Calculated properties

cubic lutetium monosulfide (Fm-3m, no. 225), on the lattice of ScS | DFT (PBEsol) | density of states within about 0.2 eV of the Fermi energy 0.358 states/eV per atom | average electron speed at the Fermi level 10.66 10⁵ m/s | orientationally averaged unscreened plasma frequency 8.010 eV | orientation-averaged ρλ product 8.416 10⁻¹⁶ Ω m²
alpha-thallium metal | rSCAN | density of states within about 0.2 eV of the Fermi energy 0.424 states/eV per atom | average electron speed at the Fermi level 11.34 10⁵ m/s
trigonal VNbCO (P3m1, no. 156) | AM05 | density of states within about 0.2 eV of the Fermi energy 0.495 states/eV per atom | average electron speed at the Fermi level 3.043 10⁵ m/s
TaRuCN (P3m1) | r2SCAN meta-GGA | density of states within about 0.2 eV of the Fermi energy 0.599 states/eV per atom | average electron speed at the Fermi level 3.142 10⁵ m/s
hexagonal W2VN3 (P-6m2, no. 187) | AM05+SOC | density of states within about 0.2 eV of the Fermi energy 0.470 states/eV per atom
AlB2-type zirconium diboride | SCAN | density of states within about 0.2 eV of the Fermi energy 0.100 states/eV per atom
NaCl-type zirconium monoboride, on the lattice of ZrC | DFT (PBEsol) | density of states within about 0.2 eV of the Fermi energy 0.515 states/eV per atom | average electron speed at the Fermi level 6.934 10⁵ m/s
antiperovskite Ca3GeN | vdW-DF-C09 | density of states within about 0.2 eV of the Fermi energy 0.738 states/eV per atom
cubic NbTiMo2 (Fm-3m, no. 225) | revPBE | density of states within about 0.2 eV of the Fermi energy 1.077 states/eV per atom | average electron speed at the Fermi level 5.120 10⁵ m/s
NbRuSi (F-43m) | r2SCAN meta-GGA | density of states within about 0.2 eV of the Fermi energy 1.173 states/eV per atom | average electron speed at the Fermi level 3.232 10⁵ m/s | isotropic shear modulus μ (Hill approximation) 55.80 GPa | Hill Young's modulus EH 152.8 GPa | elastic stiffness coefficient c11 250.0 GPa | elastic stiffness coefficient c12 167.8 GPa
cubic lanthanum hexaboride (Pm-3m, no. 221) | TPSS | density of states within about 0.2 eV of the Fermi energy 0.130 states/eV per atom
B1 lanthanum phosphide, -1.5% uniaxial strain along [001] | DFT (PBE) | density of states within about 0.2 eV of the Fermi energy 0.106 states/eV per atom
hexagonal HfV2NbN4 (P-6m2, no. 187) | DFT (PBEsol) | density of states within about 0.2 eV of the Fermi energy 0.267 states/eV per atom | isotropic shear modulus μ (Hill approximation) 185.4 GPa | Hill Young's modulus EH 465.5 GPa | elastic stiffness coefficient c11 571.2 GPa | elastic stiffness coefficient c12 180.1 GPa | elastic stiffness coefficient c13 172.4 GPa
hexagonal TiMoN2 (P-6m2, no. 187) | DFT (PBEsol) | density of states within about 0.2 eV of the Fermi energy 0.343 states/eV per atom | average electron speed at the Fermi level 2.083 10⁵ m/s | isotropic shear modulus μ (Hill approximation) 228.6 GPa | Hill Young's modulus EH 557.9 GPa | elastic stiffness coefficient c11 616.8 GPa | elastic stiffness coefficient c12 204.8 GPa
B1 zirconium monocarbide | r2SCAN meta-GGA | density of states within about 0.2 eV of the Fermi energy 0.134 states/eV per atom | orientationally averaged unscreened plasma frequency 3.220 eV | orientation-averaged ρλ product 32.36 10⁻¹⁶ Ω m²
TiTaRe2 (P4mm) | r2SCAN meta-GGA | density of states within about 0.2 eV of the Fermi energy 0.470 states/eV per atom | average electron speed at the Fermi level 5.554 10⁵ m/s
L12 Au3Ag (Pm-3m) | DFT (PBE) (remark: doubtful) | density of states within about 0.2 eV of the Fermi energy 0.330 states/eV per atom
rhombohedral ZrVC (R3m, no. 160) | DFT-LDA | density of states within about 0.2 eV of the Fermi energy 0.808 states/eV per atom | average electron speed at the Fermi level 3.129 10⁵ m/s
Ag2H (P-3m1) | DFT (PBEsol) | density of states within about 0.2 eV of the Fermi energy 0.139 states/eV per atom | orientationally averaged unscreened plasma frequency 6.444 eV | bare in-plane plasma frequency ωp,ab 5.763 eV | Drude plasma frequency for light polarized along c 7.626 eV | orientation-averaged ρλ product 14.54 10⁻¹⁶ Ω m² | basal-plane ρλ 17.68 10⁻¹⁶ Ω m²
ε-nickel nitride | r2SCAN meta-GGA | density of states within about 0.2 eV of the Fermi energy 0.527 states/eV per atom
NiMo (Pm-3m) | r2SCAN meta-GGA | density of states within about 0.2 eV of the Fermi energy 1.428 states/eV per atom | average electron speed at the Fermi level 3.451 10⁵ m/s
trigonal TaWC (P3m1, no. 156) | DFT (PBE) | density of states within about 0.2 eV of the Fermi energy 0.326 states/eV per atom | average electron speed at the Fermi level 6.757 10⁵ m/s
rhombohedral cadmium germanium nitride (R3m, no. 160) | DFT-LDA | density of states within about 0.2 eV of the Fermi energy 0.137 states/eV per atom
tetragonal Al3Ag (P4/mmm, no. 123) | r2SCAN+SOC | density of states within about 0.2 eV of the Fermi energy 0.325 states/eV per atom